crystal, space group, functional, volume [Å^3/atom]
Y2LaCu, P4mm, r2SCAN, 28.7
CoNiTa4, "I422, #97", r2SCAN, 15.4